Crystal, Space group, Functional, Result
Ba₆V₂W₂O₁₇, P6₃/mmc, DFT-r2SCAN, crystal density 6.23 g/cm³; ΔE vs. competing phases 6 meV per atom; cohesive energy 6.18 eV per atom
CsLi₂Mg₂Sn₂, R3̄m, DFT-r2SCAN, net magnetic moment μ 0.11 μB/atom
zinc titanium nitride, I4̄2d, DFT-HSE06, calculated Eg^dir 3.70 eV
TlUO3, Pm-3m, DFT-HSE06, calculated bandgap energy 3.58 eV
Ac2FeAlO6, Cmmm, r2SCAN+U, maximum local magnetic moment 3.91 Bohr magnetons; magnetisation μ0M 0.00 T; ferromagnetic stabilization energy relative to the lowest competing magnetic order -170 meV per magnetic atom
CrB-type SrGe, Cmcm, DFT-r2SCAN, formation energy from the elements -0.72 eV per atom
lithium orthotitanate, P4̄3m, DFT-r2SCAN, atomic volume 9.4 Å^3/atom
GaGeTe, R-3m, DFT-PBE, formation energy from the elements -0.25 eV per atom